Computed values

DFT (r2SCAN) gives rhombohedral Re2RbCsO8 (R-3m) a mn* parallel to the (001) plane of 6.6 m_e and a me* along c of 4.1 m_e. r²SCAN+rVV10 predicts that rhombohedral LuFrPo2 (R-3m) has a mn* parallel to the (001) plane of 0.36 m_e and a me* along c of 0.40 m_e. r²SCAN+rVV10 gives trigonal KCsPH (P3m1) a mn* parallel to the (001) plane of 0.29 m_e and a me* along c of 0.56 m_e. r²SCAN+rVV10 predicts that monoclinic TiSr2K4P4 (Cc) has an out-of-plane (⊥ ab) electron effective mass m* of 2.7 m_e, an electron effective mass along [010] of 10 m_e and an electron effective mass along a of 11 m_e. DFT (r2SCAN) predicts that BaLaGaO4 (P212121) has a me* along c of 0.97 m_e, an electron effective mass along [010] of 0.99 m_e and an electron effective mass along a of 1.3 m_e. r²SCAN+rVV10 gives triclinic C11H8AgN5O3 (P-1) an electron effective mass at 4° from [011] of 2.1 m_e and a me* at 5° from the (100) plane normal of 15 m_e. DFT (r2SCAN) predicts that Co2Si-type distrontium germanide has an electron effective mass along [010] of 0.15 m_e, an electron effective mass along a of 0.57 m_e and a me* along c of 0.63 m_e. r²SCAN+rVV10 predicts that C5H3NO5 (C2/c) has an electron effective mass along [010] of 4.8 m_e and an electron effective mass at 7° from the c axis of 29 m_e. DFT (r2SCAN) gives B-Nb2O5 (C2/c) an electron effective mass at 17° from the a axis of 0.68 m_e, an electron mass 17° off the ab-plane normal of 2.9 m_e and an electron effective mass along [010] of 3.5 m_e. Experiment gives Nb2O5 (α) an electron mass of 4 m_e (oxygen-deficient, n-type, Seebeck effect). DFT (r2SCAN) predicts that hexagonal Ti3La2O9 (P6_3/m) has a mn* parallel to the (001) plane of 17 m_e and a me* along c of 8.0 m_e. r²SCAN+U+rVV10 predicts that V3IBr7 (Cm) has an electron effective mass along a of 2.8 m_e and an electron effective mass along [010] of 9.9 m_e. r²SCAN+rVV10 predicts that triclinic C30H32N2 (P-1) has an electron effective mass at 12° from [1−1−1] of 2.1 m_e, an electron effective mass at 10° from [1−11] of 6.5 m_e and an electron effective mass at 14° from the a axis of 16 m_e. r²SCAN+rVV10 predicts that triclinic LiI2Br (P1) has an electron mass 10° off the ab-plane normal of 1.3 m_e, an electron effective mass at 10° from [1−10] of 2.8 m_e and an electron effective mass at 3° from [110] of 21 m_e. r²SCAN+U predicts that tetragonal CrMg30CaO32 (P4/mmm) has a mn* parallel to the (001) plane of 20 m_e. r²SCAN+rVV10 gives triclinic TlC6OF5 (P-1) an electron effective mass at 28° from [110] of 0.60 m_e, an electron effective mass at 21° from [1−10] of 0.67 m_e and an electron effective mass at 6° from the c axis of 0.92 m_e. r²SCAN+rVV10 gives monoclinic ErCeRb2Se4 (P2/m) an electron effective mass at 7° from the a axis of 1.3 m_e, an electron effective mass along [010] of 1.4 m_e and an electron mass 7° off the ab-plane normal of 1.5 m_e. r²SCAN+rVV10 gives monoclinic In6IBr5 (C2/m) an electron effective mass at 3° from [101] of 0.16 m_e, an electron effective mass along [010] of 0.27 m_e and an electron effective mass at 9° from [10−1] of 0.65 m_e. r²SCAN+rVV10 predicts that rhombohedral ordered CdTe0.25Se0.75 (R3m) has a mn* parallel to the (001) plane of 0.096 m_e and a me* along c of 0.10 m_e. r²SCAN+rVV10 predicts that monoclinic C10H10N2S6Zn (C2/c) has an electron effective mass along [010] of 1.6 m_e, an electron mass 18° off the ab-plane normal of 2.3 m_e and an electron effective mass at 18° from the a axis of 3.0 m_e. r²SCAN+rVV10 predicts that Cd2SeS (P-4m2) has a mn* parallel to the (001) plane of 0.13 m_e and a me* along c of 0.13 m_e. DFT (r2SCAN) gives Tb3O2(SeO3)2Cl (Pnma) an electron effective mass along a of 2.4 m_e, a me* along c of 4.5 m_e and an electron effective mass along [010] of 4.9 m_e. r²SCAN+rVV10 predicts that monoclinic C12H16S2 (Pc) has an electron effective mass at 21° from [101] of 1.7 m_e, an electron effective mass along [010] of 6.8 m_e and an electron effective mass at 20° from [10−1] of 12 m_e. r²SCAN+rVV10 gives tetragonal PdCs3Br5 (P4/mbm) a mn* parallel to the (001) plane of 46 m_e and a me* along c of 3.7 m_e. r²SCAN+rVV10 gives triclinic C15H13ClN2S (P-1) an electron effective mass at 19° from [11−1] of 2.0 m_e, an electron effective mass at 7° from [1−11] of 4.7 m_e and an electron effective mass at 19° from the b axis of 8.6 m_e.